an interfacial Si dangling bond with two Si and one O neighbours at SiO2 on Si0.75Ge0.25(001) coherently strained to Si (0.7 Å into the Si0.75Ge0.25 from interface 2, total charge 0, reaction: Si• + H2O → Si-OH + H) was studied in HSE06 (remark: one path at one site in one model; the released atom ends up bonded, not free; an end point may not be fully relaxed; more than one step, with one saddle converged; the path dips below its start; not checked against measurements), where its activation barrier in the forward direction equals 0.04 eV.

a regular O atom near the interface of amorphous Al2O3 on β-Ga2O3(-201) (1.1 Å into the amorphous Al2O3 from interface 1, total charge +1, reaction: O-H → H on another O, sought towards the channel's middle) was studied in r2SCAN (remark: one path at one site in one model; the start is hardly a minimum; not checked against measurements), where its activation barrier in the forward direction equals 0.02 eV.

Within HSE06, a regular O atom near the interface of amorphous SiO2 on β-Ga2O3(-201) (1.2 Å into the β-Ga2O3 from interface 2, total charge +1, reaction: O-H → H on another O, sought towards the channel's middle) (remark: one path at one site in one model; not checked against measurements) is found to have an activation barrier in the forward direction of 0.88 eV, a reverse barrier of 1.14 eV and a reaction energy of -0.26 eV.

Within HISS, a near-interface Si dangling bond with two C and one N back-bonds at nitrided SiO2 on 4H-SiC(11-20) (0.6 Å into the 4H-SiC from interface 1, total charge +1, reaction: Si-H + H on an anion → bare Si + H2) (remark: one path at one site in one model; the same calculation in HSE06 missed its lab check) is found to have an activation barrier in the forward direction of 2.32 eV, a reverse barrier of 0.49 eV and a reaction energy of 1.82 eV.

a Si dangling bond (backed by two Si and one O) near the interface of SiO2 on Si(001) (1.2 Å into the Si from interface 1, total charge 0, reaction: Si• + HF → Si-F + H) was studied in RPBE (remark: one path at one site in one model; the released atom ends up bonded, not free; more than one step, with one saddle converged; not checked against measurements), where its activation barrier in the forward direction equals 0.74 eV and its reverse barrier equals 1.75 eV.

near-interfacial nitrogen vacancy in the Si3N4/Si(001) system (3.7 Å into the amorphous Si3N4 from interface 1, total charge +1, reaction: the N vacancy + H2 → 2 H on its cations) was studied in HISS (remark: one path at one site in one model; a route with other bond changes is lower; not checked against measurements), where its activation barrier in the forward direction equals 1.69 eV and its reverse barrier equals 2.88 eV.

Within r2SCAN, a Si dangling bond (backed by three Si) near the interface of HfO2 on Si(001) (0.7 Å into the Si from interface 2, the lower (001) face of Si against HfO2, total charge 0, reaction: Si• + H2O → Si-OH + H) (remark: one path at one site in one model; the released atom ends up bonded, not free; an end point may not be fully relaxed; more than one step, with one saddle converged; not checked against measurements) is found to have an activation barrier in the forward direction of 0.36 eV.

Within HSE06, a regular O atom near the interface of amorphous Al2O3 on ZnO(11-20) (3.5 Å into the amorphous Al2O3 from interface 2, total charge +1, reaction: O-H → H on another O, sought towards the channel's middle) (remark: one path at one site in one model; the bonds that change differ from those named; not checked against measurements) is found to have an activation barrier in the forward direction of 0.30 eV, a reverse barrier of 0.91 eV and a reaction energy of -0.60 eV.